Calculated properties

Calculations on the copper molybdenum oxide CuMo2O7 [P2/c] with Boltzmann equation in r2SCAN+U yield a mean phonon Γ/ω at 300 K (r2SCAN+U BTE) of 15.13 %.

Calculations on quadruple perovskite SrCu3Sn4O12 with Boltzmann equation in r2SCAN+U yield a mean phonon Γ/ω at 300 K (r2SCAN+U BTE) of 1.06 %.

With Boltzmann equation in r2SCAN+U, we obtain for the nickel manganese oxide Ni34Mn3O40 [I4/mmm] a mean phonon Γ/ω at 300 K (r2SCAN+U BTE) of 1.47 %.

Calculations on NiGeTeO6 [P312] (temperature: 300) with Boltzmann equation in r2SCAN+U yield a mean phonon Γ/ω at 300 K (r2SCAN+U BTE) of 1.07 % and a proportion of κ_lat due to intermode phonon tunnelling at 300 K (Boltzmann transport, r²SCAN+U) of 1.47 %.

With Boltzmann equation in r2SCAN+U, we obtain for natisite-type Li2VSiO5 a mean phonon Γ/ω at 300 K (r2SCAN+U BTE) of 10.74 %.

With Boltzmann equation in r2SCAN+U, we obtain for SrMgMn(PO4)2 [P-1] a mean phonon Γ/ω at 300 K (r2SCAN+U BTE) of 9.29 %.

With Boltzmann equation in r2SCAN+U, we obtain for the sodium copper iron oxide Na4Cu3FeO8 [R-3m] a mean phonon Γ/ω at 300 K (r2SCAN+U BTE) of 1.13 %.

Calculations on Ni3O(OH)4 [Pnma] (temperature: 300) with Boltzmann equation in r2SCAN+U yield a mean phonon Γ/ω at 300 K (r2SCAN+U BTE) of 59.1 %.

Calculations on the calcium iron vanadium oxide Ca30FeVO32 [P4/mmm] with Boltzmann equation in r2SCAN+U yield a mean phonon Γ/ω at 300 K (r2SCAN+U BTE) of 1.89 %.

Calculations on the lanthanum molybdenum oxide LaMoO3 [Pnma] (temperature: 300) with Boltzmann equation in r2SCAN+U yield a mean phonon Γ/ω at 300 K (r2SCAN+U BTE) of 2.20 % and a proportion of κ_lat due to intermode phonon tunnelling at 300 K (Boltzmann transport, r²SCAN+U) of 7.11 %.

Calculations on the manganese vanadium oxide Mn2VO5 [Pnma] (temperature: 300, grain: 50) with Boltzmann equation in r2SCAN+U yield a mean phonon Γ/ω at 300 K (r2SCAN+U BTE) of 3.42 % and a proportion of κ_lat due to intermode phonon tunnelling at 300 K (Boltzmann transport, r²SCAN+U) of 24.17 %.

With Boltzmann equation in r2SCAN+U, we obtain for the gadolinium copper oxide Gd3CuO6 [P-1] (temperature: 300) a mean phonon Γ/ω at 300 K (r2SCAN+U BTE) of 2.52 % and a proportion of κ_lat due to intermode phonon tunnelling at 300 K (Boltzmann transport, r²SCAN+U) of 12.19 %.